Calculated properties

Within PBEsol ΔSCF on r²SCAN geometries, Ge on Al's site next to La on Al's site in alpha-Al2O3 [R-3c] (charge -1, atom: Al with 6 O at 1.90 to 1.94 Å, 3.2 Å from the defect) (remark: such values missed their lab check, which had only other elements) is found to have a core-level Al 2p binding-energy shift (relative to the perfect crystal) of -0.54 eV.
Within PBEsol ΔSCF on HSE06 geometries, an Al atom (bonded to 4 O at 1.80 to 1.87 Å; 1.9 Å from the defect's centre; 2.6 Å into the amorphous Al2O3 from the interface) at an O vacancy (charge 0; 1.0 Å into the amorphous Al2O3 from the interface) in a stack of β-Ga₂O₃(-201) capped with amorphous Al₂O₃ (remark: atoms' shifts narrowly missed their lab check; one small model of the interface; the glass has partly ordered; the frozen core made Al's shifts 12% off in test molecules) is found to have a core-level Al 2p binding-energy shift (relative to the same atom without the defect) of -0.10 eV, an initial-state part of the Al 2p shift (relative to the same atom without the defect) of 0.34 eV and a final-state (screening) part of the Al 2p shift (relative to the same atom without the defect) of -0.44 eV.
Within HSE06 ΔSCF, an Al atom (bonded to 5 O at 1.83 to 1.93 Å and 1 F at 2.08 Å; bonded to the added F; 1.2 Å into the amorphous Al2O3 from the interface) at W on Ga's site with added F (charge +2; at the interface) in a stack of amorphous Al₂O₃ film on amorphous InGaZnO₄ (remark: atoms' shifts narrowly missed their lab check; one small model of the interface; includes a wider rearrangement of the stack; atoms move off their sites; the frozen core made Al's shifts 12% off in test molecules) is found to have a core-level Al 2p binding-energy shift (relative to the same atom without the defect) of 0.81 eV.
A nearest-neighbor Al_Si–Fᵢ pair in 4H-silicon carbide [P6₃mc, hexagonal] (4H polytype, charge 0, on the Si site with 4 C at 1.88 to 1.89 Å, atom: Al with 1 F at 1.72 Å, 3 C at 1.92 to 1.95 Å and 3 Si at 2.62 to 2.64 Å, part of the defect) was studied in HSE06 ΔSCF on r²SCAN geometries (remark: such values missed their lab check, which had only other elements), where its core-level Al 2p binding-energy shift (relative to Al on Si's site at charge -1) equals 1.24 eV.
Within HSE06 ΔSCF, an Al atom (bonded to 4 O at 1.75 to 1.91 Å and 1 F at 1.87 Å; bonded to the added F; 2.2 Å into the amorphous Al2O3 from the interface) at an O vacancy with added F (charge +1; 1.8 Å into the amorphous Al2O3 from the interface) in a stack of amorphous Al2O3 on amorphous In3GaZn2O8 (remark: atoms' shifts narrowly missed their lab check; one small model of the interface; includes a wider rearrangement of the stack; the frozen core made Al's shifts 12% off in test molecules) is found to have a core-level Al 2p binding-energy shift (relative to the same atom without the defect) of 0.80 eV.